Computed values

Formula & Space group & Functional & Result \\
\hline
Co3PtN & Pm-3m & DFT-PBEsol & e-ph-limited resistivity at 300 K, minimised over current direction 20.08 μΩ-cm; mean spin polarisation of the phonon-limited current 41 %; abs(mean current spin polarization), e–ph scattering only 41 %; largest phonon-limited transport spin polarisation along any direction 41 % \\
MgHfH4 & P4/mmm & DFT (r2SCAN) & crystallographic density D$_{x}$ 6.69 g/cm3; decomposition energy (negative if stable) 33 meV atom⁻¹; atomization energy per atom 3.27 eV/atom; density of states at the Fermi level 0.16 per eV per atom \\